non-crystalline In–Ga–Zn oxide with [In]:[Ga]:[Zn] = 5:1:6, Zn atom (neighbours O at 1.97, 1.99 and 2.03 Å; H at 1.54 Å; nearest metal Zn at 2.97 Å; 1.54 Å from the defect) at an O vacancy with one H 2.6 Å away (charge -1; as H on metal; the missing O was bonded to 2 In and 2 Zn; the metals nearest to the vacant site are In at 1.6 Å, In at 1.9 Å, Zn at 2.6 Å, Zn at 2.7 Å and Zn at 2.9 Å) by DFT-r2SCAN (remark: not checked against measurements; a learned potential made the glass; it may ionize in a larger cell; metals trap two of the electrons, and in HSE06 such forms are almost never as stable as charge +1; without the cell's charged background, about 0.2 eV higher per unit of positive charge; with the core hole its sign may differ) → initial-state zinc 1s core-electron binding energy minus its mean value in the film without defects 0.47 eV, defect-induced initial-state shift in the Zn 1s binding energy of the same atom 0.25 eV
amorphous Ga-Zn mixed oxide with a molar Ga-to-Zn ratio of 1:5, Zn atom (bonded to 4 O; 3.12 Å from the defect) at an O vacancy (charge 0; the missing O was bonded to 2 Ga and 1 Zn; nearest metals Ga at 1.3 Å, Ga at 1.5 Å, Zn at 2.6 Å, Zn at 3.1 Å and Zn at 3.1 Å) by DFT-r2SCAN (remark: not checked against measurements; a learned potential made the glass; with the core hole its sign may differ) → initial-state zinc 1s core-electron binding energy minus its mean value in the film without defects -0.12 eV, defect-induced initial-state shift in the Zn 1s binding energy of the same atom -0.13 eV
amorphous In-Zn mixed oxide with a molar In-to-Zn ratio of 1:3, Zn atom (bonded to 4 O; 2.41 Å from the defect) at an O vacancy (charge +2; the missing O was bonded to 2 In and 2 Zn; nearest metals Zn at 2.3 Å, Zn at 2.4 Å, In at 2.5 Å, In at 2.6 Å and Zn at 2.9 Å) by DFT-r2SCAN (remark: not checked against measurements; a learned potential made the glass; without the cell's charged background, about 0.2 eV higher per unit of positive charge; with the core hole its sign may differ) → initial-state zinc 1s core-electron binding energy minus its mean value in the film without defects 0.76 eV, defect-induced initial-state shift in the Zn 1s binding energy of the same atom 0.24 eV
amorphous Ga-Zn oxide (Ga:Zn = 1:2), Zn atom (neighbours O at 1.95, 1.98 and 2.03 Å; H at 1.63 Å; nearest metal Zn at 3.07 Å; 1.63 Å from the defect) at an O vacancy holding one H (charge -1; as H on metal; the missing O was bonded to 1 Ga and 3 Zn; nearest metals Zn at 1.8 Å, Zn at 1.9 Å, Ga at 2.3 Å, Zn at 2.4 Å and Zn at 3.3 Å) by DFT-r2SCAN (remark: not checked against measurements; a learned potential made the glass; metals trap two of the electrons, and in HSE06 such forms are almost never as stable as charge +1; includes a lasting rearrangement of the glass; without the cell's charged background, about 0.2 eV higher per unit of positive charge; with the core hole its sign may differ) → initial-state zinc 1s core-electron binding energy minus its mean value in the film without defects 0.29 eV, defect-induced initial-state shift in the Zn 1s binding energy of the same atom 0.32 eV